Computed values

hybrid DFT (HSE06) run on monoclinic Ge₃Si (001) in #11, 13.0 Å thick hydrogen-passivated film finished: calculated smallest direct gap = 1.107 eV, surface energy relative to the bulk and H2 molecules = 0.260 J/m²
DFT-LDA run on monoclinic Co₄Si₃Ge in #8 finished: volume = 11.6 Å³/atom
MS-PBEl run on rhombohedral SnGe₄Se₂Te₃ (112̄0) in #160, 6.2 Å slab (remark: doubtful: the cell's symmetry or starting geometry may have kept it from a lower structure) finished: electron affinity = 4.19 eV
DFT (PBEsol) run on wurtz-stannite Cu₂FeSiS₄, boron incorporated on the silicon sublattice, sublattice concentration 1/4 finished: substitution energy = 0.67 eV
DFT (r2SCAN) run on orthorhombic Ta₃NbRu₂ in #38 finished: bulk modulus = 244 GPa
DFT-LDA run on Fe12CoNi3 in Pm-3m finished: transverse speed of sound in a polycrystal = 3.127 km/s, elastic Debye temperature = 474.7 K
HSEsol run on cubic CuSn₂ (111) in #225, 18.5 Å slab finished: calculated band gap = 0.00 eV
HISS run on Y₃Rh₂Au₃, (10-10) film, about 12 Å thick, orientation given in the ordered crystal's axes, with cobalt in place of the outermost rhodium finished: density of states within about 0.2 eV of the Fermi level = 0.421 states/eV per atom
BLYP run on WPtAu in P4/nmm, (100) surface, 6.9 Å film finished: work function = 4.55 eV
DFT (PBEsol) run on orthorhombic MnAlGe (100) in #62, 9.3 Å slab (remark: doubtful) finished: surface energy = 2.17 J/m2
DFT (PBEsol) run on cubic Ca₆TiO₈ in #225 finished: bulk modulus = 114 GPa
vdW-DF3-opt1 run on trigonal Y₃AsTe₂ in #164, neutral tellurium vacancy, 54-atom host supercell, chemical potentials taken from the elemental phases (remark: doubtful: it includes the strain energy of another functional's geometry) finished: formation energy = 3.80 eV